Within r2SCAN meta-GGA, Ca2Al3Ge (R-3m) is found to have a bulk elastic modulus of 62 GPa.
Within r2SCAN meta-GGA, Ruddlesden-Popper SrLa2Al2O7 (I4/mmm) is found to have a bulk elastic modulus of 177 GPa. Measurements on it find a bulk modulus of 137 GPa.